First-principles data

PET-MAD-S 1.6 (machine-learned potential) predicts that Y2Zr2O7 (yttrium zirconate) (C2/m) has an average volume per atom of 16 Å³/atom. rVV10 predicts that P4SeS (P-1) has an average volume per atom of 23 Å³/atom. PET-OMat-S (machine-learned potential) predicts that AgInSn2 (P4/mmm) has an average volume per atom of 25 Å³/atom. DFT (r2SCAN) predicts that Al3P2As (Imm2) has a hole effective mass m_h* harmonically averaged over directions of 0.368 mₑ. HISS gives CsLiGeF6 (P312) (-3% biaxial strain in the (0001) plane) a lowest ω_opt(Γ) (< 0 if imaginary) of 50.88 cm⁻¹. DFT (PBEsol) gives RuCoNiAl3 (P4mm) a bulk elastic modulus of 192 GPa. DFT (r2SCAN) predicts that In2GaAs3 (P3m1) (remark: without LO-TO splitting) has a highest-frequency Γ mode without LO–TO splitting of 251 cm⁻¹. HSEsol predicts that In2GaNSb2 (P3m1) (+1.5% biaxial strain in the (11-20) plane) has a computed energy band gap of 0.0 eV. DFT (PBEsol) predicts that Al3N2P (P3m1) has a lowest ω_opt(Γ) (< 0 if imaginary) of 66.48 cm⁻¹. DFT (PBEsol) predicts that TiNb3C2P2 (P3m1) has an average volume per atom of 13 Å³/atom. DFT (PBEsol) predicts that Fr2PbCl4 (I4/mmm) has an average volume per atom of 39 Å³/atom. hybrid DFT (HSE06) predicts that delafossite silver aluminium oxide (R-3m) (biaxial ε_∥ = +1.5%, (10-10) plane) has a computed E_g (direct) of 4.176 eV. hybrid DFT (HSE06) predicts that HfPd2Au (I4/mmm) has an average volume per atom of 16 Å³/atom. DFT (r2SCAN) gives SrRuNiO6 (P312) (remark: without LO-TO splitting) a highest-frequency Γ mode without LO–TO splitting of 708 cm⁻¹. r2SCAN-L gives HfTi3P4 (Pm-3m) an average volume per atom of 16 Å³/atom. DFT (PBEsol) gives YNiSb (P63/mmc) a modulus of rigidity (Hill average) of 41.95 GPa, a Hill-averaged Young's modulus of 110.2 GPa, a second-order elastic constant C11 of 185.6 GPa, a second-order elastic constant C12 of 110.8 GPa, a second-order elastic constant C13 of 66.63 GPa and a second-order elastic constant C33 of 101.1 GPa. HISS gives KNa2BiBr6 (R3) ((0001) biaxial strain, ε_∥ = +1.6%, ε_⊥ = 0) (remark: without LO-TO splitting) a highest-frequency Γ mode without LO–TO splitting of 164 cm⁻¹. r2SCAN+SOC predicts that Co2NbSi2 (I4/mmm) has an average volume per atom of 13 Å³/atom. HISS predicts that In2GaTeSe2 (P3m1) (uniaxial strain ∥ [11-20]: -0.8%) has a computed energy band gap of 1.0 eV. optB88-vdW predicts that Pd2P (Fm-3m) has an average volume per atom of 16 Å³/atom. rVV10 gives Ga8TeSe7 (P3m1) (+1.5% uniaxial strain along [11-20]) a lowest ω_opt(Γ) (< 0 if imaginary) of 10.97 cm⁻¹. PET-MAD-S 1.6 (machine-learned potential) predicts that InGa2BAs4 (R3m) (biaxial ε_∥ = -2.4%, (0001) plane) has a strain energy of 11.64 meV per atom and an avg. in-plane stress (+ = tension) of -3.719 GPa. DFT (r2SCAN) predicts that Na2SnZrSe2S2 (P2/m) has a mass per unit volume of 4.218 g/cm^3, a mean nearest-neighbour (NN) spacing of 2.734 Å, an a-axis length of 7.061 Å, a b-axis lattice constant of 3.967 Å, a unit cell dimension c of 7.123 Å and a conventional unit-cell parameter β of 109.5 degrees. DFT (PBEsol) predicts that SrCaNBr (R-3m) has a modulus of rigidity (Hill average) of 33.44 GPa, a Hill-averaged Young's modulus of 83.41 GPa, a second-order elastic constant C11 of 106.8 GPa, a second-order elastic constant C12 of 34.76 GPa and a second-order elastic constant C13 of 28.19 GPa. MACE-MPA-0 (machine-learned potential) predicts that FePtNi2N (P4/mmm) (remark: not the ground state) has an average volume per atom of 11 Å³/atom. MS2 gives ZrNiSi (I4/mmm) a DOS near E_F (about ±0.2 eV) of 0.686 states/eV per atom. DFT (LDA) predicts that SrMn2P2 (P-3m1) has a net spin moment of 0.5 μB/atom. DFT (PBEsol) gives Rb2Mg2AsBi (P4mm) an enthalpy of formation of -0.6 eV per atom. MACE-MPA-0+D3(BJ) (machine-learned potential) gives AgAuAlAsS4 (P1) a bulk elastic modulus of 42 GPa. DFT (LDA) predicts that MnCoPtAl (F-43m) has a net spin moment of 1.2 μB/atom. MACE-MPA-0 (machine-learned potential) gives Li2GaBO4 (I-4) a bulk elastic modulus of 111 GPa. r2SCAN+rVV10+SOC gives NaLaOsH6 (F-43m) an enthalpy of formation of -0.6 eV per atom.